Ag (space group Fm-3m), free-standing 2.04 nm diameter [110] nanowire, 55 atoms per repeat, 300 K, current along the wire; PBEsol on rescaled r²SCAN geometries (remark: not checked against measurements; the k-mesh may miscount a channel); ballistic conductance (Fermi level shifted by -0.2 eV): 35.8 G₀; ballistic conductance (Fermi level shifted by -0.1 eV): 36.7 G₀; ballistic conductance (Fermi level shifted by +0.1 eV): 35.0 G₀; ballistic conductance (Fermi level shifted by +0.2 eV): 32.9 G₀
Au (gold) (space group Fm-3m), free-standing 0.47 nm diameter [111] nanowire, periodic cell of 7 atoms, current parallel to the wire, at 300 K; PBEsol on rescaled r²SCAN geometries (remark: not checked against measurements); ballistic conductance: 1.96 G₀; ballistic conductance per cross-sectional area: 0.900 ×10¹⁵ S/m²; ratio to the bulk's ballistic conductance per area: 1.05; ratio to the bulk's conductivity (at the same constant relaxation time): 0.218
Os (osmium) (space group P63/mmc), free-standing 0.55 nm diameter [10-10] nanowire, periodic cell of 8 atoms, current parallel to the wire, at 300 K; r2SCAN (remark: not checked against measurements; magnetic here, unlike the bulk, perhaps spuriously; functionals differ widely on its moments; its moments gain little, and may vanish with more k-points; a lower magnetic state may have been missed); ballistic conductance: 4.19 G₀; ballistic conductance per cross-sectional area: 1.37 ×10¹⁵ S/m²; ratio to the bulk's ballistic conductance per area: 1.22; ratio to the bulk's conductivity (at the same constant relaxation time): 0.825; share of the ballistic conductance in the majority spin channel: 57 %
Ir (iridium) (space group Fm-3m), free-standing 0.92 nm diameter [111] nanowire, periodic cell of 31 atoms, current parallel to the wire, at 300 K; r2SCAN (remark: not checked against measurements; a lower magnetic state may have been missed; magnetic here, unlike the bulk, perhaps spuriously; functionals differ widely on its moments); ballistic conductance: 5.94 G₀; ballistic conductance per cross-sectional area: 0.693 ×10¹⁵ S/m²; ratio to the bulk's ballistic conductance per area: 0.367; ratio to the bulk's conductivity (at the same constant relaxation time): 0.142; share of the ballistic conductance in the majority spin channel: 57 %
Nb (niobium) (space group Im-3m), free-standing 0.65 nm diameter [100] nanowire, periodic cell of 6 atoms, current parallel to the wire, at 300 K; r2SCAN (remark: not checked against measurements; magnetic here, unlike the bulk, perhaps spuriously; functionals differ widely on its moments; its moments gain little, and may vanish with more k-points); ballistic conductance (Fermi level shifted by -0.2 eV): 7.38 G₀; ballistic conductance (Fermi level shifted by -0.1 eV): 7.60 G₀; ballistic conductance (Fermi level shifted by +0.1 eV): 6.08 G₀; ballistic conductance (Fermi level shifted by +0.2 eV): 7.73 G₀
PtAl (space group P213), free-standing 0.48 nm diameter [100] nanowire, 6 atoms per repeat, as Al3Pt3, 300 K, current along the wire; PBEsol on rescaled r²SCAN geometries (remark: not checked against measurements; partly reconstructed from the ideal cut); ballistic conductance: 3.00 G₀; ballistic conductance per cross-sectional area: 1.31 ×10¹⁵ S/m²; ratio to the bulk's ballistic conductance per area: 6.27; ratio to the bulk's conductivity (at the same constant relaxation time): 10.7
W (tungsten) (space group Im-3m), free-standing 0.8 nm diameter [110] nanowire, periodic cell of 14 atoms, current parallel to the wire, at 300 K; r2SCAN (remark: not checked against measurements; magnetic here, unlike the bulk, perhaps spuriously; functionals differ widely on its moments; another spin state competes; the k-mesh may miscount a channel); ballistic conductance (Fermi level shifted by -0.2 eV): 7.46 G₀; ballistic conductance (Fermi level shifted by -0.1 eV): 6.16 G₀; ballistic conductance (Fermi level shifted by +0.1 eV): 5.84 G₀; ballistic conductance (Fermi level shifted by +0.2 eV): 6.07 G₀